Computed values

| crystal | symmetry | system | functional | result | experiment |
|---|---|---|---|---|---|
| Ga₃AlN₃P | Ima2 | - | MACE-MPA-0+D3(BJ) (machine-learned potential) | polycrystalline shear modulus in the Voigt-Reuss-Hill approximation 57.91 GPa; VRH Young's modulus 149.1 GPa; maximum zone-centre phonon frequency ω_max of the modelled cell 562.1 cm-1; energy relative to the R3m ordering 5.621 meV per atom; Hill-averaged Poisson ratio 0.287; empirically predicted hardness HV 8.745 GPa | - |
| V₄Fe₇RhSi₄ | P-43m | - | MACE-MPA-0 (machine-learned potential) | polycrystalline shear modulus in the Voigt-Reuss-Hill approximation 104.4 GPa; VRH Young's modulus 280.4 GPa; elastic stiffness coefficient c11 402.0 GPa; elastic stiffness coefficient c12 246.0 GPa; elastic stiffness coefficient c44 126.9 GPa; Hill-averaged Poisson ratio 0.343 | - |
| TiNbRh6Tl4 | Cmmm | - | PET-MAD-S 1.6 (machine-learned potential) | polycrystalline shear modulus in the Voigt-Reuss-Hill approximation 36.18 GPa; VRH Young's modulus 99.65 GPa; Hill-averaged Poisson ratio 0.377; isotropic aggregate VP 3.817 km s⁻¹; isotropic aggregate VS 1.694 km s⁻¹; elastic Debye temperature θD 220.1 K | - |
| Ca₂NiN₂ | C2/m | - | PET-OMat-S (machine-learned potential) | polycrystalline shear modulus in the Voigt-Reuss-Hill approximation 42.27 GPa; VRH Young's modulus 106.5 GPa; Hill-averaged Poisson ratio 0.260; isotropic aggregate VP 6.014 km s⁻¹; isotropic aggregate VS 3.425 km s⁻¹; elastic Debye temperature θD 455.7 K | - |
| CaB6 | Pm-3m | - | DFT (r2SCAN) | polycrystalline shear modulus in the Voigt-Reuss-Hill approximation 92.04 GPa; VRH Young's modulus 230.4 GPa; elastic stiffness coefficient c11 451.8 GPa; elastic stiffness coefficient c12 6.31 GPa; elastic stiffness coefficient c44 46.00 GPa; Hill-averaged Poisson ratio 0.252 | Young's modulus = 451.11 GPa (293 K) |
| antifluorite Rb₂O | - | - | AM05 | polycrystalline shear modulus in the Voigt-Reuss-Hill approximation 8.75 GPa; VRH Young's modulus 23.44 GPa; elastic stiffness coefficient c11 58.13 GPa; elastic stiffness coefficient c12 7.26 GPa; elastic stiffness coefficient c44 3.45 GPa | - |
| MgHg₄S₂Se₃ | Imm2 | - | PET-MAD-S 1.6 (machine-learned potential) | polycrystalline shear modulus in the Voigt-Reuss-Hill approximation 14.01 GPa; VRH Young's modulus 38.37 GPa; Hill-averaged Poisson ratio 0.370; isotropic aggregate VP 3.162 km s⁻¹; isotropic aggregate VS 1.436 km s⁻¹; elastic Debye temperature θD 159.6 K | - |
| YGaCO | R-3m | on the lattice of YAlCO | DFT (PBEsol) | polycrystalline shear modulus in the Voigt-Reuss-Hill approximation 100.4 GPa; VRH Young's modulus 251.5 GPa; elastic stiffness coefficient c11 328.2 GPa; elastic stiffness coefficient c12 85.79 GPa; elastic stiffness coefficient c13 109.0 GPa | - |